First-principles data

Q: What does HSE06 on r2SCAN+rVV10 geometries give for wurtzite AlN alloyed with Ca and Zr at 16.7% and 16.7% of the cation sites, respectively ((0001)-oriented film at -1% epitaxial strain, biaxial, one Al32Ca8Zr8N48 special quasirandom structure, uniform switching through the hexagonal layered (h-BN-type) phase) (remark: not checked against measurements)?
A: The switching barrier is 361.8 meV per formula unit.

Q: What does r2SCAN+rVV10 give for Hf0.5Zr0.5O2 (polar orthorhombic, No. 29) doped with Y and P on 3.12% and 3.12% of the cation sites respectively (stress-free cell, one SQS of composition Hf15Zr15YPO64, uniform +P to -P reversal, polar ↔ spacer layers) (remark: not checked against measurements; the band's highest image may be no saddle; another path to the same state is lower)?
A: The switching barrier is 99.8 meV per formula unit.

Task: estimate the LDA result for polar orthorhombic (Pca21) Hf0.5Zr0.5O2 (uniform cation-plane-crossing switching path through Pbcm (oxygen crosses), (011) film, ε_biax = -3%, one quasirandom Hf16Zr16O64 cell) (remark: not checked against measurements).
Answer: switching barrier 125.7 meV per formula unit and spontaneous polarization (half the charge switched along c) 65.6 μC/cm²

Q: What does LDA give for Pca2₁ HfO2 with 3.12% Mg on cation sites, compensated by vacancies on 1.56% of O sites (uniform cation-plane-crossing switching path through Pbcm (oxygen crosses), (001) film, ε_biax = +2%, one quasirandom Hf31MgO63 cell) (remark: not checked against measurements)?
A: The switching barrier is 153.9 meV per formula unit, the energy of the reversed state relative to the start, with the dopants left in place is 0.0 meV per formula unit and the spontaneous polarization (half the charge switched along c) is 67.5 μC/cm².

Q: What does r2SCAN give for wurtzite AlN with Fe on 4.17% of the cation sites (stress-free, one quasi-random Al46Fe2N48 cell, lowest unconstrained path found for polarization reversal in 48 formula units) (remark: not checked against measurements)?
A: The switching barrier is 89.2 meV per formula unit.

Task: estimate the r2SCAN+rVV10 result for HfO2 (polar orthorhombic, No. 29) doped with Sc and V on 3.12% and 3.12% of the cation sites respectively (stress-free cell, one SQS of composition Hf30ScVO64, uniform +P to -P reversal, polar ↔ spacer layers) (remark: not checked against measurements; another path to the same state is lower).
Answer: switching barrier 70.4 meV per formula unit

Q: What does r2SCAN+rVV10 give for Pca2₁ HfO2 with 6.25% Lu on cation sites, compensated by vacancies on 1.56% of O sites (uniform switching with polar-spacer interchange, (001) film, ε_biax = -2%, one quasirandom Hf30Lu2O63 cell) (remark: not checked against measurements)?
A: The switching barrier is 71.5 meV per formula unit, the energy of the reversed state relative to the start, with the dopants left in place is 19.1 meV per formula unit and the spontaneous polarization (half the charge switched along c) is 55.7 μC/cm².

Task: estimate the LDA result for Pca2₁ ZrO2 with 6.25% Nd on cation sites, compensated by vacancies on 1.56% of O sites (biaxially strained (0%) (001) film, single Zr30Nd2O63 SQS, coherent polarization reversal through the tetragonal structure) (remark: not checked against measurements).
Answer: switching barrier 33.4 meV per formula unit, energy of the reversed state relative to the start, with the dopants left in place 26.2 meV per formula unit and spontaneous polarization (half the charge switched along c) 48.2 μC/cm²

Task: estimate the PBEsol result for polar orthorhombic (Pca21) Hf0.5Zr0.5O2 with Sn on 6.25% of the cation sites ((111) film at 0% biaxial strain, one quasi-random Hf15Zr15Sn2O64 cell, uniform polarization reversal with oxygen crossing the cation planes, through Pbcm) (remark: not checked against measurements).
Answer: switching barrier 154.6 meV per formula unit, energy of the reversed state relative to the start, with the dopants left in place 0.5 meV per formula unit and spontaneous polarization (half the charge switched along c) 68.6 μC/cm²

Task: estimate the r2SCAN+rVV10 result for wurtzite Al0.67Sc0.33N alloyed with Zn and Hf at 2.08% and 2.08% of the cation sites, respectively (zero external stress, single Al30Sc16HfZnN48 SQS cell, concerted ferroelectric switching via layered hexagonal geometry) (remark: not checked against measurements).
Answer: switching barrier 72.7 meV per formula unit, energy of the reversed state relative to the start, with the dopants left in place 6.3 meV per formula unit and spontaneous polarization (half the charge switched along c) 107.6 μC/cm²

Q: What does LDA give for Pca2₁ HfO2 with 12.5% Y on cation sites, compensated by vacancies on 3.12% of O sites (biaxially strained (0%) (001) film, single Hf28Y4O62 SQS, coherent polarization reversal through the tetragonal structure) (remark: not checked against measurements; the tetragonal structure is distorted)?
A: The switching barrier is 34.3 meV per formula unit, the energy of the reversed state relative to the start, with the dopants left in place is 32.5 meV per formula unit and the spontaneous polarization (half the charge switched along c) is 38.7 μC/cm².

Task: estimate the r2SCAN+rVV10 result for Pca2₁ ZrO2 with 6.25% Eu on cation sites, compensated by vacancies on 1.56% of O sites (σ = 0, Zr30Eu2O63 SQS (one configuration), homogeneous P reversal through Pbcm, O anions traversing the metal planes) (remark: not checked against measurements).
Answer: switching barrier 144.1 meV per formula unit, energy of the reversed state relative to the start, with the dopants left in place 17.9 meV per formula unit and spontaneous polarization (half the charge switched along c) 67.9 μC/cm²